CmPt2 in Fd-3m, no. 227 (at p = 12 GPa) was studied in WC, where its DOS near EF (about ±0.2 eV) equals 0.493 states/eV per atom, its spin polarization near the Fermi level equals -12.50 % and its max. atomic spin moment ms equals 6.608 Bohr magnetons.
Within rVV10, ZrVS3Se in Pm, no. 6 (-0.75% uniaxial deformation along [010]) is found to have a DOS near EF (about ±0.2 eV) of 0.487 states/eV per atom, a spin polarization near the Fermi level of 86.16 %, a max. atomic spin moment ms of 1.065 Bohr magnetons, a strain energy Es of 0.378 meV per atom and a stress along the uniaxial loading direction (positive for tension) of -0.794 GPa.
Within r2SCAN meta-GGA, h-TiAl2 (+0.75% equibiaxial strain in (100)) is found to have a DOS near EF (about ±0.2 eV) of 0.400 states/eV per atom, a strain energy Es of 1.304 meV per atom and a mean in-plane stress (negative in compression) of 1.746 GPa.
ordered ScP0.5Sb0.5 in P63/mmc, no. 194 was studied in DFT (PBEsol), where its DOS near EF (about ±0.2 eV) equals 0.458 states/eV per atom, its VRH shear modulus G equals 36.93 GPa, its Young's modulus (Voigt–Reuss–Hill average) equals 96.68 GPa, its elastic tensor component C11 equals 107.2 GPa, its elastic tensor component C12 equals 55.01 GPa and its elastic tensor component C13 equals 82.07 GPa.